Q: What does transition-state theory on HSE06-D3(BJ)//r2SCAN+rVV10 give for the reaction OH* + CF3C2H4SH → C3H4F3S* + H2O on a-SiO2 with an OH site density of 4.1 sites/nm² (at a gas pressure of 10 Pa, in a 1.45 nm² simulation cell) (remark: r2SCAN+rVV10 missed its lab check on sticking probabilities; an unconfirmed saddle; one patch of a glass that a learned potential made; the slab has a lower form; with estimated vibrations)?
A: The Arrhenius activation energy for reaction from the adsorbed state (250 °C) is 1.40 eV, the log10(k/s⁻¹) from the adsorbed state at 250 °C is -1.5, the decadic logarithm of the reverse reaction rate constant, k in s⁻¹, at 250 °C is 9.3 and the log10 of the reactive sticking probability at 250 °C is -12.6.

Task: estimate the RPBE on rescaled r2SCAN geometries result for a free-standing 0.96 nm thick (100) film of Ir [Fm-3m] (5 atomic layers, 300 K, current along [001]) (remark: not checked against measurements).
Answer: conductance per unit width in the ballistic limit 21.5 G₀/nm, area-normalized ballistic conductance 1.71 ×10¹⁵ S/m², bulk-normalized ballistic conductance per area 0.852 and conductivity relative to bulk at the same constant relaxation time 0.706

Q: What does DFT-r2SCAN give for an O atom (bonded to 1 In and 3 Zn; 3.36 Å from the defect) at an O vacancy (charge +2; the missing O was bonded to 3 In and 1 Zn; nearest metals Zn at 2.1 Å, In at 2.2 Å, In at 2.5 Å, In at 2.7 Å and Zn at 3.4 Å) in amorphous In-Zn-O with In:Zn = 1:1 (remark: such values missed their lab check; a learned potential made the glass)?
A: The NQCC C_Q for ¹⁷O is 2.81 MHz and the η (EFG) is 0.44.

Task: estimate the ωB97M-V/SMD//B3LYP-D4 result for NH3-promoted Si–O hydrolysis in water of Si(CH3)(OH)2-OSiH3 (a cluster model of low-k organosilicate glass) (extra explicit waters: 3, etchant: 1 M, mechanism: associative) (remark: this method missed its lab check).
Answer: electronic energy ΔE of the prereaction complex referenced to the free reactants -43.8 kJ mol⁻¹, ΔE_elec of TS1 (Si–O formation, H transfer) vs. separated reactants -3.0 kJ mol⁻¹, electronic energy of the adduct intermediate relative to the separated reactants -19.0 kJ mol⁻¹, TS2 electronic energy (Si-O bond breaks, vs. free reactants) -4.9 kJ mol⁻¹ and electronic energy of the product complex relative to the isolated reactants -41.5 kJ mol⁻¹

Task: estimate the r2SCAN+rVV10 result for the band of the symmetric N-H stretch of NH2 bonded to Si (3 modes per cell) at the reacting site before the step N-H* + SiMe3(NMe2) → N-SiMe3* + HNMe2 on Si(100)-2×1 saturated with one NH2 and one H per dimer (NH2 groups aligned on one side of the row) (cell covering 1.2 square nanometres) (remark: not checked against measurements; this method's intensities are noisy on Si and Ge, and weak ones by twofold or more).
Answer: IR intensity per cell from the dynamic dipole normal to the surface 11 km/mol

Task: estimate the DFT-r2SCAN result for an ordered alloy with Ga substituting for 1 of 8 Al atoms in aluminium nitride [P6_3mc] (wurtzite, charge-neutral Al7GaN8 supercell, space group P3m1, (10-10)[-12-10] shear, other stress components relaxed).
Answer: bond distance r_Al–N (bond with the largest elongation, shear strain 17.5%) 1.918 Å, bond distance r_Al–N (bond with the largest elongation, shear strain 21%) 1.925 Å, bond distance r_Al–N (bond with the largest elongation, shear strain 24.5%) 1.931 Å, bond distance r_Al–N (bond with the largest elongation, shear strain 26.2%) 1.933 Å and bond distance r_Al–N (bond with the largest elongation, shear strain 28%) 1.936 Å

Q: What does rev-vdW-DF2//r2SCAN+rVV10 give for the reaction O-H* + HfCl4 → O-HfCl3* + HCl at a full inhibitor layer of (dimethylamino)trimethylsilane (bound by SiMe3(NMe2) + H* → SiC3H9* + C2H7N; 2.8 per nm²) on Cu2O(100) slab with 5.6 bridge-bonded OH per nm² (native Cu oxide model) (cell footprint 1.43 nm²) (remark: not checked against measurements; from a constrained structure, not a true saddle; the products lie above the transition state)?
A: The transition-state energy referenced to the reactants at infinite separation is 1.12 eV and the change in transition-state energy due to the inhibitor (inhibited − uninhibited, most favorable site on each) is 1.64 eV.

Q: What does BEEF-vdW on rev-vdW-DF2 geometries give for an ordered monolayer of the thiol C12H26S (R-SH → RS* + ½ H2, R = dodecyl) on bare Pt(111) substrate (3.75 molecules/nm², 1 per cell) (remark: not checked against measurements)?
A: The per-molecule reaction energy ΔEr (from the uncoated surface and gaseous reactant, ΔEr < 0 favorable) is -1.92 eV and the Φ_bare is 5.91 eV.

Task: estimate the RPBE//rev-vdW-DF2 result for the reaction CHC* → CH* + C* on Ru(0001).
Answer: barrier height from the adsorbed reactant to the transition state 1.05 eV

Q: What does DFT-r2SCAN give for rock-salt Al0.75Sc0.25N with 6.25% Hf substitution and 2.08% compensating cation vacancies (both per cation site) (zero external stress, random alloy modelled by one Al32Sc12Hf3N48 SQS) (remark: not checked against measurements)?
A: The a lattice parameter is 4.219 Å.

Task: estimate the DFT-r2SCAN result for an In atom (bonded to 6 O; 3.07 Å from the defect) at interstitial H (charge -1; as a hydroxyl; nearest metals Zn at 2.4 Å, Zn at 2.5 Å, Ga at 2.5 Å, Zn at 2.8 Å and In at 3.1 Å) in In-Ga-Zn oxide (amorphous, 1:3:2 metal atomic ratio) (remark: such values missed their lab check, which had only other elements; a learned potential made the glass; metals trap two of the electrons, and in HSE06 such forms are almost never as stable as charge +1; includes a lasting rearrangement of the glass).
Answer: ¹¹⁵In nuclear quadrupole coupling constant (C_Q) 108 MHz and η (EFG) 0.54

Task: estimate the r2SCAN+rVV10 on rescaled rev-vdW-DF2 geometries result for substitutional Pt at the Si site 1.6 Å below the Ni/Si-terminated NiSi(010) surface (b < a < c setting) (remark: the same calculation in rev-vdW-DF2 missed its lab check on pure metals; a host atom moved far off its site).
Answer: Pt_Si defect formation energy with chemical potentials from solid Pt and solid Si 0.56 eV and seg. energy (ref. like site at depth 5.0 Å, negative favors this site) -1.05 eV

Q: What does transition-state theory on optB88-vdW//r2SCAN+rVV10 (no better than guessing on published processes) give for the initial uptake of tetrakis(dimethylamido)hafnium after the inhibitor butylamine (100 Pa; a full layer wherever it stays) on pair of bare Ru(0001) and, as its reference, amorphous HfO2 with 6.7 OH/nm² (precursor pressure at the surface 10 Pa) (remark: r2SCAN+rVV10 missed its lab check on sticking probabilities; first steps on ideal surfaces, not a film's selectivity; one patch of a glass that a learned potential made; this approach missed its lab check on selectivity; uptake on Ru(0001) may be too high)?
A: The log10[uptake rate on Ru(0001) / uptake rate on HfO2] at 150 °C is -8.4.

Q: What does ωB97M-V/C-PCM//B3LYP-D4 give for the aqueous cleavage of the In-As bond of In(OH)2(H2O)-AsH2 (a cluster model of InAs) by water (3 further explicit waters, in pure water, hydrolysis) (remark: this method missed its lab check; the metal has fewer neighbors than in many solids, so may react far more easily than its film; the metal may hold too few waters; ωB97M-V's barriers on metals are below measured ones)?
A: The Δ‡G at 25 °C (greatest increase from the reactants or any preceding local minimum) is 114.0 kJ mol⁻¹ and the log10 k (Eyring, per bond, k in s⁻¹, 25 °C, pure water) is -7.2.

Task: estimate the scalar-relativistic r2SCAN result for an isolated pair of neutral I and Xe atoms (lowest electronic state found, positive if the Xe end is positive).
Answer: electric dipole moment at an internuclear distance of 2.4 Å 2.20 D, electric dipole moment at an internuclear distance of 2.6 Å 2.30 D, electric dipole moment at an internuclear distance of 2.8 Å 2.21 D, electric dipole moment at an internuclear distance of 3 Å 2.00 D, electric dipole moment at an internuclear distance of 3.25 Å 1.62 D and electric dipole moment at an internuclear distance of 3.5 Å 1.21 D

Task: estimate the transition-state theory on optB88-vdW//r2SCAN+rVV10 result for the reaction HfCp(OMe)3 → HfC8H12O3* + H* + H* (in which further bonds part too; HfCp(OMe)3 = (cyclopentadienyl)trimethoxohafnium) on bare W(110) (1.13 nm² cell, gas at 10 Pa) (remark: r2SCAN+rVV10 missed its lab check on sticking probabilities; with estimated vibrations).
Answer: Arrhenius activation energy for reaction from the adsorbed state (250 °C) 0.66 eV, log10(k/s⁻¹) from the adsorbed state at 250 °C 5.6 and log10 of the reactive sticking probability at 250 °C 0.0

Q: What does PBE0-D3(BJ)//ωB97X-D3(BJ) give for the gas-phase dissociative ionization e⁻ + ZnMe(hmds) → Zn(hmds)⁺ + CH3 + 2 e⁻ (hmds: bis(trimethylsilyl)amido) (remark: not checked against measurements)?
A: The 0 K thermochemical limit for the reaction is 10.42 eV.

Q: What does rev-vdW-DF2 give for H atom transfer from adsorbed CH2NH to the Si-terminated NbSi2(10-12) surface, leaving CHNH* (remark: not checked against measurements)?
A: The reaction energy relative to isolated adsorbed species, without coadsorbate interactions is -0.07 eV.

Task: estimate the LC-ωPBE-D3(BJ)/SMD//B3LYP-D4 result for Si-Cl cleavage in Si(SiH3)3-Cl by F⁻ (halogen-etched Si cluster model, aqueous) (extra explicit waters: 4, etchant: 1 M, mechanism: associative) (remark: this method missed its lab check; no saddle was found, so a constrained structure stands in for it).
Answer: first transition-state free energy referenced to the reactants at infinite separation (silicon–fluorine bond formation, 25 °C) 31.2 kJ mol⁻¹ and ΔG_TS2 relative to the free reactants (Si-Cl breaking, T = 25 °C) 29.2 kJ mol⁻¹

Task: estimate the PBEsol on r2SCAN geometries result for Ru vacancy diffusion in RuTi [Pm-3m] (self-diffusion, X-rich limits taken at the pure elements or where vacancies form spontaneously, without other compounds of the system) (remark: the same calculation in r2SCAN missed its lab check; an upper bound; diffusion in real samples may be far faster).
Answer: diffusion activation energy at the equilibrium vacancy concentration under Ru-rich conditions 6.94 eV and diffusion activation energy at the equilibrium vacancy concentration under Ti-rich conditions 5.43 eV

Q: What does r2SCAN+rVV10 give for a slab model of the monoclinic ZrO2 (010) surface (P21/c, free-standing, 6 cation layers) (each face with 2 O exchanged for NH per 27 Å²) (remark: not checked against measurements)?
A: The percent change in the distance between cation planes 1 and 2 with respect to the bulk (counting inward from each surface and averaging the two) is -12.5 %, the percent change in the distance between cation planes 2 and 3 with respect to the bulk (counting inward from each surface and averaging the two) is 1.5 % and the percent change in the distance between cation planes 3 and 4 with respect to the bulk (counting inward from each surface and averaging the two) is -0.5 %.

Task: estimate the rev-vdW-DF2 result for an adlayer of NH on Si-terminated TaSi2(10-12) (1.53 nm² cell) (remark: the surface itself rearranges; at best metastable in rev-vdW-DF2).
Answer: work function at a coverage of 16.4 per nm² 3.84 eV and mean Bader charge per adsorbate at 16.4 per nm² -1.43 e

Task: estimate the B3LYP-D4/C-PCM result for the third transition state in the aqueous cleavage of the Si-Si bond of Si(OSiH3)3-SiH3 (a cluster model of silicon under its native oxide) by HF (3 further explicit waters, etchant at 1 mol/L, associative path; at this point: H transfer).
Answer: length of the Si–Si bond to the leaving group 3.881 Å and magnitude of the imaginary frequency ν‡ 190 cm-1

Task: estimate the DFT-r2SCAN result for an O atom (neighbours Zn at 1.99 Å (which has 4 O), In at 2.08 Å (5 O), In at 2.08 Å (5 O); 2.75 Å from the defect) at an O vacancy (charge 0; the missing O was bonded to 1 In and 2 Ga; nearest metals Ga at 1.6 Å, Ga at 1.6 Å, In at 2.1 Å, Zn at 3.2 Å and In at 3.2 Å) in In-Ga-Zn oxide (amorphous, 2:1:1 metal atomic ratio) (remark: not checked against measurements; a learned potential made the glass; with the core hole its sign may differ).
Answer: initial-state O 1s core-level binding energy shift relative to the O average in the defect-free film 0.20 eV and O 1s binding energy shift in the initial-state approximation, relative to the same atom without the defect 0.24 eV

Task: estimate the transition-state theory with Eckart tunneling on ωB97M-V//ωB97X-D3(BJ) result for the gas-phase protolysis IrCp(CO)2 + HI → IrI(CO)2 + CpH (remark: this method missed its lab check on rates).
Answer: log10 k_HPL at 100 °C (k in cm³/molecule/s) -29.9, log10 k_HPL at 200 °C (k in cm³/molecule/s) -26.5, log10 k_HPL at 300 °C (k in cm³/molecule/s) -24.3 and log10 k_HPL at 400 °C (k in cm³/molecule/s) -22.7

Task: estimate the B2GP-PLYP-D3(BJ)//ωB97X-D3(BJ) result for the gas-phase EI fragmentation MoCl3I + e⁻ → [MoCl2I]⁺ + Cl + 2e⁻ (remark: not checked against measurements).
Answer: 0 K thermochemical limit for the reaction 12.07 eV

Task: estimate the RPBE result for interfacial N in the Ru(0001)/β-Si3N4(0001) coincidence-lattice supercell (areal solute density 1/1.58 nm⁻², commensurate 25:3 surface cells, θ = 30°, ε(Si3N4) = 2.6%, 2.6%) (remark: the same calculation in r2SCAN missed its lab check; an idealized interface, with no sites tried inside the Si3N4).
Answer: change in ideal work of separation per segregant atom, Rice-Wang thermodynamic model, segregant on the Ru fracture surface (negative if embrittling) -0.84 eV

Q: What does r2SCAN + transition-state theory with r2SCAN vibrations give for dipalladium silicide [P-62m] (at stoichiometry) (remark: this method missed its lab check on diffusion in compounds; the vibrations may not be converged with the k-points; the crystal distorts easily, so it may depend on the cell; may be far off, as the crystal is nearly unstable; a lower path may exist)?
A: The log10 of the mass-transport (not tracer) diffusion coefficient of Pd in cm²/s at 100 °C in the basal plane is -18.2, the log10 of the mass-transport (not tracer) diffusion coefficient of Pd in cm²/s at 300 °C in the basal plane is -14.0, the log10 of the mass-transport (not tracer) diffusion coefficient of Pd in cm²/s at 400 °C in the basal plane is -12.7 and the frequency factor D0 for net palladium transport perpendicular to the c axis (not tracer diffusion) is 3e-06 cm²/s.

Q: What does optB88-vdW//rev-vdW-DF2 give for Al(CH3)3F* + MoO2F* → Al(CH3)2F* + MoO2(CH3)F* on Mo(110) (remark: the same calculation in rev-vdW-DF2 missed its lab check; close to its periodic image, so may depend on the cell's size; only an estimate, as no saddle converged)?
A: The activation barrier with respect to the separately adsorbed reactants is 0.21 eV.

Q: What does r2SCAN+rVV10 give for antipolar orthorhombic (Pbca) Hf0.5Zr0.5O2 with Ge on 6.25% of the cation sites (stress-free, one quasi-random Hf15Zr15Ge2O64 cell)?
A: The cell volume per cation is 32.92 Å3.

Q: What does DFT-HSE06 give for a substitutional P impurity at the N site next to the N self-interstitial in gallium mononitride (lowest-energy configuration for each charge state) (remark: not checked against measurements)?
A: The E_f(strained) − E_f(unstrained) for q = -1 at EF = E_VBM, hydrostatic ΔV/V0 = -1.5% is 429 meV, the E_f(strained) − E_f(unstrained) for q = -1 at EF = E_VBM, hydrostatic ΔV/V0 = +1.5% is -419 meV, the strain-induced shift in formation energy under -2% in-plane biaxial strain on (001), q = -1, EF = E_VBM is 836 meV, the strain-induced shift in formation energy under +2% in-plane biaxial strain on (001), q = -1, EF = E_VBM is -1033 meV, the change in defect formation energy at -1% strain under uniaxial stress along [100] for charge state -1, most favorable orientation, Fermi level at the VBM is 52 meV and the change in defect formation energy at +1% strain under uniaxial stress along [100] for charge state -1, most favorable orientation, Fermi level at the VBM is -213 meV.

Task: estimate the DFT-r2SCAN result for the Shockley partial with its Burgers vector at 90° to the dislocation line in cadmium(II) telluride [F-43m] (b = 1/6⟨112⟩, line direction ⟨110⟩, slip plane (111), lowest-energy core found, periodic dislocation dipole, core separation 21 Å) (remark: not checked against measurements).
Answer: minimum Voronoi atomic volume deviation from the bulk value in the Cd dislocation core -3.7 % and max. ΔV/V_bulk of the atomic Voronoi cells at the Cd core 15.0 %